DFT (r2SCAN) predicts that divanadium carbide(01-11) surface [No. 164] has a work function φ of 4.70 eV.
DFT (r2SCAN) gives the (201) face of Fe-Pt-Au compound Fe4Pt3Au [No. 123] a work function φ of 4.95 eV.
r²SCAN+rVV10 predicts that CsSc4O2N3(0001) surface [No. 166] has a work function φ of 1.71 eV.
DFT (r2SCAN) gives the (101) face of vanadium molybdenum silicide (VMo2Si6) [No. 71] a work function φ of 4.49 eV.
r²SCAN+rVV10 gives the (310) surface of LiRh4InGa4 [P4/m] a work function φ of 4.45 eV.
r²SCAN+rVV10 predicts that the (102) face of Pt-Zn-Al compound Pt2ZnAl [No. 123] has a work function φ of 5.01 eV.
DFT (r2SCAN) predicts that the (111) face of Pd-Pt compound PdPt5 [No. 65] has a work function φ of 5.24 eV.
DFT (r2SCAN) gives the (010) surface of PtAlO4 [Cmmm] a work function φ of 7.26 eV.